| crystal | symmetry | method | result |
|---|---|---|---|
| CeCo2Si2 | I4/mmm | r2SCAN meta-GGA | ΔE_f -0.70 eV atom⁻¹ |
| tetragonal Th3Pt3Bi4 | I4mm | HSE06 hybrid DFT | theoretical energy band gap 0.00 eV |